PBEsol on HSE06 geometries predicts that platinum incorporated on the aluminum sublattice (PtAl) in wurtzite AlN (charge -2, spin 1/2, about C1 symmetry, nucleus: N with 3 Al at 1.80 to 1.84 Å and 1 Pt at 2.06 Å, 2.06 Å from the atom with the most spin) has an isotropic ¹⁴N hyperfine coupling a of -0.28 MHz, an axial ¹⁴N hyperfine coupling b (A∥ = a + 2b) of 4.35 MHz, a quadrupole coupling eQVzz/h of ¹⁴N of 1.71 MHz and a net spin on the atom (in its Voronoi cell) of 0.079 electrons.

r2SCAN with half a core hole predicts that an O atom (neighbours Zn at 1.92 Å (which has 4 O), Zn at 1.97 Å (4 O), Ga at 2.03 Å (5 O), In at 2.23 Å (6 O)) in a-InGaZnO (In:Ga:Zn = 1:3:6) (sample 5, generated by quenching, no defect introduced, smeared by 1 eV, energy axis anchored to the peak position measured for ZnO) (remark: such values missed their lab check; a learned potential made the glass) has an onset of the O K-edge absorption (where the cross-section reaches 0.25 Mb) of 532.23 eV, a centroid of the O K-edge absorption (over 528 to 548 eV) of 538.89 eV and a peak energy of the O K-edge absorption (the only peak) of 534.4 eV.

HISS predicts that interstitial Cu near the interface of SiO2 on Si(001) (model 2) (2.7 Å into the Si from interface 1, bonded to 1 O + 6 Si at charge +1, bonded to 1 O + 1 Si at charge -1, Fermi level at the VBM of Si, against fcc Cu) (remark: one site in one model; includes a wider rearrangement of the stack; its depth differs with its charge; a hybrid's energy for a metal is a doubtful reference; not checked against measurements) has a formation energy (charge -1) of 2.88 eV.

r2SCAN with HSE06 band edges predicts that chromium incorporated on the gallium sublattice (CrGa) in ordered Ga0.25Al0.75P (P-43m) (alloy with ordered site occupancies, growth conditions best suited to forming the defect, μ_Cr − μ_Cr(elemental) = -1.01 eV, μ_Ga − μ_Ga(elemental) = -0.91 eV) (remark: not checked against measurements) has a formation energy with Fermi level at valence band top (charge +1) of 0.93 eV, a formation energy with Fermi level at valence band top (charge 0) of 1.64 eV, a formation energy with Fermi level at valence band top (charge -1) of 3.16 eV, a formation energy with Fermi level at valence band top (charge -2) of 5.38 eV and a formation energy with Fermi level in mid gap of 1.64 eV.

r2SCAN on HSE06 geometries gives a complex of a phosphorus vacancy and tin incorporated on the indium sublattice (VP–SnIn) in zinc-blende InP (F-43m) (charge +1, spin 1/2, about Cs symmetry, nucleus: P with 4 In at 2.55 to 2.58 Å, 2.55 Å from the atom with the most spin, mean of 2 alike) (remark: this charge is never the stable one; the isotropic part lacks core polarization) an isotropic ³¹P hyperfine coupling a of 98.1 MHz and an axial ³¹P hyperfine coupling b (A∥ = a + 2b) of 16.4 MHz.

B2GP-PLYP-D3(BJ)//ωB97X-D3(BJ) predicts that the gas-phase ion-pair formation e⁻ + AsMe2(OSiMe3) → AsMe(OSiMe3)⁺ + CH3⁻ + e⁻ (remark: not checked against measurements) has a thermochemical threshold energy at 0 K of 9.77 eV.

CCSD(T)//ωB97X-D3(BJ) predicts that the protonolysis reaction SiH2I2(g) + CH3SH(g) → SiHI2SCH3(g) + H2(g) has a reaction enthalpy at 298 K of -55.7 kJ/mol.

r2SCAN gives yttrium diffusion via vacancies in MoSi2 (I4/mmm) (substitutional on the Mo site, paired with V_Mo) (remark: not checked against measurements; an upper bound; activation energies built on it missed their lab check) a migration barrier (within the (001) plane) of 5.53 eV, a upper bound on the migration barrier (in all three dimensions) of 8.54 eV and a top of the highest hop in which the guest moves (above the lowest guest-vacancy pair) of 5.45 eV.

r2SCAN+rVV10 predicts that a free-standing (101) film of 6 cation layers cut from rutile (P42/mnm) GeO2 (in-plane lattice relaxed, with areas as cut, bare) (remark: not checked against measurements) has a mean bond length in cation layer 1 (counted from the surface, mean of both faces) of 1.852 Å, a mean bond length in cation layer 2 (counted from the surface, mean of both faces) of 1.879 Å and a mean bond length in cation layer 3 (counted from the surface, mean of both faces) of 1.880 Å.

r2SCAN gives a Zn atom (bonded to 4 O; 3.32 Å from the defect) at interstitial H (charge -1; as H on metal; nearest metals Zn at 1.6 Å, Zn at 1.8 Å, Ga at 3.1 Å, Ga at 3.2 Å and Zn at 3.3 Å) in amorphous Ga-Zn-O with Ga:Zn = 1:1 (remark: not checked against measurements; a learned potential made the glass; usually not the lowest form at this charge; without the cell's charged background, about 0.2 eV higher per unit of positive charge; with the core hole its sign may differ) an initial-state Zn 1s binding-energy shift (relative to its element's mean in the defect-free film) of -0.09 eV and an initial-state Zn 1s binding-energy shift (relative to the same atom without the defect) of 0.47 eV.

ωB97M-V/SMD//B3LYP-D4 gives the intermediate in the aqueous cleavage of the Y-O bond of Y(OH)2(H2O)-OY(OH)2(H2O) (a cluster model of Y2O3) by H2O2 (keeping its O-O bond) (3 further explicit waters, etchant at 1 mol/L, a path on which the metal first binds the new group; at this point: with the bond whole and a new group other than water on the metal) a Y-O Wiberg bond order (bond to the leaving group) of 0.47, an intrinsic atomic orbital charge on the central Y of 1.38 e and an intrinsic atomic orbital charge on the leaving O of -0.83 e.

vdW-DF2 predicts that CO adsorbed on bare Ag(111) (coverage 0.87 per nm², intact) (remark: the same calculation in r2SCAN+rVV10 missed its lab check) has an adsorption energy (negative if bound) of -0.11 eV.

rev-vdW-DF2 on r2SCAN+rVV10 geometries predicts that a lone S atom on unsupported graphene having a 21.8° tilt boundary of pentagon-heptagon defects (remark: r2SCAN+rVV10 missed the one such barrier measured; bonds of the sheet break open; a lower site may be missing; the atom probably desorbs more easily than it passes; partly strain, at r2SCAN+rVV10's lattice constant) has a barrier to pass through the sheet from where it lands of 4.99 eV.

rev-vdW-DF2 gives Ru(CH2CHCH2)2(cod) adsorbed on Ru(0001) precovered with 1.9 CH2CHCH2 per nm² (1.59 nm² cell, cod: 1,5-cyclooctadiene) a net Bader charge on the adsorbate of -0.23 e, a work function change on adsorption of -0.55 eV and a highest harmonic wavenumber of the adsorbate of 3103 cm-1.

HSE06 ΔSCF on r2SCAN geometries predicts that an O atom (neighbours Zn at 1.94 Å (which has 4 O), Zn at 2.06 Å (4 O), Zn at 2.07 Å (4 O), In at 2.19 Å (5 O); 1.76 Å from the defect) at an O vacancy holding one H (charge +1; as H on metal; the missing O was bonded to 2 In and 2 Zn; nearest metals Zn at 1.9 Å, In at 2.0 Å, Zn at 2.3 Å, In at 2.4 Å and Zn at 3.3 Å) in amorphous In-Zn-O with In:Zn = 1:2 (remark: not checked against measurements; a learned potential made the glass; without the cell's charged background, about 0.2 eV higher per unit of positive charge) has a core-level O 1s binding-energy shift (relative to its element's mean in the defect-free film) of 0.08 eV.

r2SCAN+rVV10 gives Mg-doped polar orthorhombic Hf0.25Zr0.75O2 (Pca2₁) with Mg on 3.12% of cation sites and charge-compensating vacancies on 1.56% of O sites (zero pressure, one Zr24Hf7MgO63 SQS) (remark: not checked against measurements) a lattice constant a of 5.252 Å, a lattice constant b of 5.049 Å and a lattice constant c of 5.085 Å.